Computed values

## Ba-doped polar orthorhombic HfO2 (Pca2₁) with Ba on 3.12% of cation sites and charge-compensating vacancies on 1.56% of O sites, (001) film, biaxial strain ε = +1%, one quasi-random cation arrangement in a Hf31BaO63 cell
r²SCAN+rVV10 results
remark: not checked against measurements
εr^S (static, mean): 22.4
εzz^S (static, z along the film normal): 23.1
mean optical dielectric constant: 4.70
clamped static relative permittivity along a (long axis): 20.0
clamped static relative permittivity along b: 23.9
static dielectric constant parallel to the polarization axis c at constant strain: 23.1

## HfO2 (Pca2₁) doped with Ce at 6.25% of the cation sublattice, (001) film, biaxial strain ε = -3%, one quasi-random cation arrangement in a Hf30Ce2O64 cell
r²SCAN+rVV10 results
remark: not checked against measurements
εr^S (static, mean): 20.3
εzz^S (static, z along the film normal): 22.0
mean optical dielectric constant: 4.90
clamped static relative permittivity along a (long axis): 17.9
clamped static relative permittivity along b: 21.0
static dielectric constant parallel to the polarization axis c at constant strain: 22.0

## Mg-doped polar orthorhombic HfO2 (Pca2₁) with Mg on 3.12% of cation sites and charge-compensating vacancies on 1.56% of O sites, (001) film, biaxial strain ε = +3%, one quasi-random cation arrangement in a Hf31MgO63 cell
DFT (PBEsol) results
remark: not checked against measurements
εr^S (static, mean): 26.5
εzz^S (static, z along the film normal): 26.9
mean optical dielectric constant: 5.03
clamped static relative permittivity along a (long axis): 21.4
clamped static relative permittivity along b: 31.2
static dielectric constant parallel to the polarization axis c at constant strain: 26.9

## perovskite SrTiO3 with 2 Al for Ti and 1 O vacancy in 8 formula units, lowest arrangement found, stress-free, space group Amm2, pseudocubic axes a ≤ b ≤ c, single domain at 0 K and fixed strain
DFT (PBEsol) results
remark: the same calculation in r2SCAN+rVV10 missed its lab check; a very soft mode makes the permittivity uncertain along one axis; functionals disagree over twofold along one direction; the cell is polar, so this may be a frozen ferroelectric's response; omits the quantum motion that keeps real SrTiO3 non-polar
average static dielectric constant: 1070
εa(0): 101
static permittivity in the b direction: 101
static k value in the c direction: 3000

## anatase TiO2:Al (4 Al replacing Ti, 2 O vacancies, 8-formula-unit cell), most stable of the configurations tested, unstressed P1 structure, axes as in ideal anatase with a ≤ b, single-domain constant-strain values at 0 K
DFT (PBEsol) results
remark: the same calculation in r2SCAN+rVV10 missed its lab check; the anatase cell is probably only metastable; the anatase cell is partly reconstructed
average static dielectric constant: 15.3
εa(0): 11.4
static permittivity in the b direction: 17.9
static k value in the c direction: 16.5

## perovskite-phase SrTiO3, (111) film clamped to the lattice of CaRuO3, space group P-1, pseudocubic axes a ≤ b ≤ c, single domain at 0 K and fixed strain
DFT (LDA) results
remark: the same calculation in r2SCAN+rVV10 missed its lab check; functionals disagree over twofold along one direction; omits the quantum motion that keeps real SrTiO3 non-polar
average static dielectric constant: 184
static dielectric constant εs normal to the film plane: 218
εa(0): 186
static permittivity in the b direction: 189
static k value in the c direction: 177

## manganese-doped HfO2, monoclinic P21/c polymorph, 3.12% cation-site substitution, 1.56% of O sites vacant as compensation, cell and ions relaxed to zero stress, single Hf31MnO63 SQS cell
DFT (LDA) results
εr^S (static, mean): 17.3
lowest eigenvalue of the clamped static dielectric tensor: 14.4
ε2^S (static, ε1^S ≤ ε2^S ≤ ε3^S, principal values): 18.0
maximum principal value of the clamped static dielectric tensor (constant strain): 19.5

## La,Si-codoped t-HfO2 (P42/nmc) with 6.25% La and 3.12% Si on the cation sublattice and 1.56% of O sites vacant for charge compensation, cell and ions relaxed to zero stress, single Hf29La2SiO63 SQS cell
hybrid DFT (HSE06) results
remark: the same calculation in r2SCAN+rVV10 missed its lab check; the tetragonal cell is distorted, and is tetragonal only on average; the cell is held, and may deform if free; linear only in small fields; functionals disagree widely
εr^S (static, mean): 33.2
lowest eigenvalue of the clamped static dielectric tensor: 22.2
ε2^S (static, ε1^S ≤ ε2^S ≤ ε3^S, principal values): 34.0
maximum principal value of the clamped static dielectric tensor (constant strain): 43.4

## monoclinic (P21/c) ZrO2 with Cr on 18.8% of the cation sites and compensating vacancies on 4.69% of the O sites, stress-free, one quasi-random Zr26Cr6O61 cell
r²SCAN+rVV10 results
εr^S (static, mean): 18.8
lowest eigenvalue of the clamped static dielectric tensor: 16.1
ε2^S (static, ε1^S ≤ ε2^S ≤ ε3^S, principal values): 19.6
maximum principal value of the clamped static dielectric tensor (constant strain): 20.6

## monoclinic (P21/c) Hf0.5Zr0.5O2 with Ti on 6.25% of the cation sites, clamped to the polar phase's (111) plane at 0% biaxial strain, in its own lowest orientation, one quasi-random Hf15Zr15Ti2O64 cell
DFT (LDA) results
remark: not checked against measurements; the monoclinic phase is strongly distorted
εr^S (static, mean): 24.8
strain-clamped static permittivity along the film normal, long axis at ~55° and twofold axis at ~55° to the normal, normal within its acute angle: 21.9
mean optical dielectric constant: 5.24
lowest eigenvalue of the clamped static dielectric tensor: 17.0
ε2^S (static, ε1^S ≤ ε2^S ≤ ε3^S, principal values): 24.0
maximum principal value of the clamped static dielectric tensor (constant strain): 33.4

## tetragonal (P42/nmc) HfO2 with Be on 3.12% of the cation sites and compensating vacancies on 1.56% of the O sites, clamped to the polar phase's (001) plane at -2% biaxial strain, in its own lowest orientation, one quasi-random Hf31BeO63 cell
DFT (r2SCAN) results
remark: the same calculation in r2SCAN+rVV10 missed its lab check; the tetragonal cell is distorted, and is tetragonal only on average
εr^S (static, mean): 32.1
clamped out-of-plane static dielectric constant with the c axis lying in the film plane: 38.0
lowest eigenvalue of the clamped static dielectric tensor: 18.2
ε2^S (static, ε1^S ≤ ε2^S ≤ ε3^S, principal values): 36.0
maximum principal value of the clamped static dielectric tensor (constant strain): 42.1

## tetragonal P42/nmc HfO2, epitaxially strained to the (101) plane of the polar phase at +2% biaxial strain, in its own lowest-energy orientation
DFT (PBEsol) results
remark: the same calculation in r2SCAN+rVV10 missed its lab check; the tetragonal cell is distorted, and is tetragonal only on average
εr^S (static, mean): 35.9
static permittivity normal to the film at fixed strain, with its fourfold axis at about 45° to the film's normal: 30.5
lowest eigenvalue of the clamped static dielectric tensor: 19.3
ε2^S (static, ε1^S ≤ ε2^S ≤ ε3^S, principal values): 40.5
maximum principal value of the clamped static dielectric tensor (constant strain): 47.9

## monoclinic (P21/c) ZrO2 with uncompensated vacancies on 4.69% of the O sites, stress-free, Zr32O61 cell
DFT (r2SCAN) results
remark: not checked against measurements
εr^S (static, mean): 20.4
mean optical dielectric constant: 5.73
lowest eigenvalue of the clamped static dielectric tensor: 16.6
ε2^S (static, ε1^S ≤ ε2^S ≤ ε3^S, principal values): 21.4
maximum principal value of the clamped static dielectric tensor (constant strain): 23.2

## polar orthorhombic (Pca21) Hf0.5Zr0.5O2 with Lu on 12.5% of the cation sites and Ta on 12.5% of the cation sites, stress-free, one quasi-random Hf12Zr12Lu4Ta4O64 cell
DFT (LDA) results
εr^S (static, mean): 23.1
clamped static relative permittivity along a (long axis): 20.7
clamped static relative permittivity along b: 25.7
static dielectric constant parallel to the polarization axis c at constant strain: 23.0

## HfO2 (polar orthorhombic, No. 29) doped with Nb on 3.12% of cation sites and N on 1.56% of anion sites, cell and ions relaxed to zero stress, single Hf31NbO63N SQS cell
DFT (PBEsol) results
εr^S (static, mean): 22.9
clamped static relative permittivity along a (long axis): 20.2
clamped static relative permittivity along b: 25.4
static dielectric constant parallel to the polarization axis c at constant strain: 23.2

## monoclinic (P21/c) ZrO2 with Al on 3.12% of the cation sites, Gd on 3.12% of the cation sites and compensating vacancies on 1.56% of the O sites, stress-free, one quasi-random Zr30AlGdO63 cell
DFT (r2SCAN) results
εr^S (static, mean): 20.1
lowest eigenvalue of the clamped static dielectric tensor: 17.1
ε2^S (static, ε1^S ≤ ε2^S ≤ ε3^S, principal values): 21.2
maximum principal value of the clamped static dielectric tensor (constant strain): 22.1

## tetragonal ZrO2 (P42/nmc) whose O sites are 1.56% vacant, uncompensated, sharing the in-plane lattice of the polar phase's (001) film at -2% biaxial strain, in the orientation where its own energy is lowest, Zr32O63 computational cell
r²SCAN+rVV10 results
remark: this method missed its lab check
εr^S (static, mean): 39.2
clamped out-of-plane static dielectric constant with the c axis lying in the film plane: 53.4
lowest eigenvalue of the clamped static dielectric tensor: 18.4
ε2^S (static, ε1^S ≤ ε2^S ≤ ε3^S, principal values): 45.7
maximum principal value of the clamped static dielectric tensor (constant strain): 53.4

## La/Ta co-doped tetragonal ZrO2 (P42/nmc) with 12.5% La and 12.5% Ta on the cation sites, cell and ions relaxed to zero stress, single Zr24La4Ta4O64 SQS cell
hybrid DFT (HSE06) results
remark: the same calculation in r2SCAN+rVV10 missed its lab check; the tetragonal cell is distorted, and is tetragonal only on average
εr^S (static, mean): 32.1
lowest eigenvalue of the clamped static dielectric tensor: 21.3
ε2^S (static, ε1^S ≤ ε2^S ≤ ε3^S, principal values): 35.6
maximum principal value of the clamped static dielectric tensor (constant strain): 39.5

## Ba-doped polar orthorhombic Hf0.5Zr0.5O2 (Pca2₁) with Ba on 6.25% of cation sites and charge-compensating vacancies on 3.12% of O sites, (001) film, biaxial strain ε = -2%, one quasi-random cation arrangement in a Hf15Zr15Ba2O62 cell
DFT (LDA) results
remark: not checked against measurements
εr^S (static, mean): 22.1
εzz^S (static, z along the film normal): 25.2
mean optical dielectric constant: 5.30
clamped static relative permittivity along a (long axis): 19.4
clamped static relative permittivity along b: 21.7
static dielectric constant parallel to the polarization axis c at constant strain: 25.2

## P42/nmc tetragonal Hf0.25Zr0.75O2, Ca on 3.12% of cation sites, compensating O vacancies on 1.56% of O sites, cell and ions relaxed to zero stress, single Zr24Hf7CaO63 SQS cell
DFT (LDA) results
remark: the same calculation in r2SCAN+rVV10 missed its lab check
εr^S (static, mean): 40.5
lowest eigenvalue of the clamped static dielectric tensor: 21.5
ε2^S (static, ε1^S ≤ ε2^S ≤ ε3^S, principal values): 47.9
maximum principal value of the clamped static dielectric tensor (constant strain): 52.0

## TiO2 (rutile), (100) film at +2% biaxial strain, space group Pnn2, the ideal rutile cell's axes, single domain at 0 K and fixed strain
r²SCAN+rVV10 with PBEsol's Born charges and ε∞ results
remark: this method missed its lab check; functionals disagree on how polar it is; the cell is polar, so this may be a frozen ferroelectric's response; undoped rutile TiO2 comes out much too soft
average static dielectric constant: 341
static dielectric constant εs normal to the film plane: 229
εa(0): 229
static permittivity in the b direction: 450
static k value in the c direction: 342

## anatase TiO2 with 1 Y for Ti and 1 Cl for O in 8 formula units, lowest arrangement found, stress-free, space group P1, the ideal anatase cell's axes a ≤ b, single domain at 0 K and fixed strain
DFT (LDA) results
remark: the same calculation in r2SCAN+rVV10 missed its lab check; functionals disagree over twofold along one direction; functionals give different space groups; the cell is polar, so this may be a frozen ferroelectric's response
average static dielectric constant: 55.8
εa(0): 80.6
static permittivity in the b direction: 61.6
static k value in the c direction: 25.2

## P21/c HfO2 with 6.25% of the cations replaced by Ce, cell and ions relaxed to zero stress, single Hf30Ce2O64 SQS cell
DFT (LDA) results
εr^S (static, mean): 18.3
lowest eigenvalue of the clamped static dielectric tensor: 15.2
ε2^S (static, ε1^S ≤ ε2^S ≤ ε3^S, principal values): 18.9
maximum principal value of the clamped static dielectric tensor (constant strain): 20.9

## tetragonal ZrO2:Ti (P42/nmc, Ti at 6.25% of cations), in-plane cell vectors of the polar phase's (111) plane scaled by -3% biaxial strain, own orientation of lowest energy, one special quasi-random Zr30Ti2O64 cell
DFT (r2SCAN) results
remark: the same calculation in r2SCAN+rVV10 missed its lab check; the tetragonal cell is distorted, and is tetragonal only on average
εr^S (static, mean): 36.5
static permittivity normal to the film at fixed strain, with its fourfold axis at about 55° to the film's normal: 38.7
lowest eigenvalue of the clamped static dielectric tensor: 16.8
ε2^S (static, ε1^S ≤ ε2^S ≤ ε3^S, principal values): 41.7
maximum principal value of the clamped static dielectric tensor (constant strain): 51.0